formula  space group  method  magnetic moment [μB/atom]
Mn3Fe  Amm2  r²SCAN  0.0
Tl2CePuS4  P2/m  r2SCAN+rVV10  0.0
GdPb3  Pm-3m  r²SCAN  0.0
LaCu3Ti4O12  Im-3  r2SCAN+U  0.1
C30H24CoN4O14  P-1  r2SCAN+rVV10  0.0
C8H6Cl2Cu2N4  P21/c  r2SCAN+rVV10  0.0
MgVNi2  P4/mmm  r²SCAN  0.0
Ba2Ir2Zn  Immm  r²SCAN  0.0